According to r²SCAN+rVV10 shifted to the HSE06 gap, monoclinic C7H5BrN2 (P21/c) has a refractive index for 589 nm light polarised parallel to the b-axis of 1.66, a principal refractive index at 589 nm (axis inclined 7° to c) of 1.88 and a 589 nm index of refraction with vibration direction approximately normal to (100) of 2.29.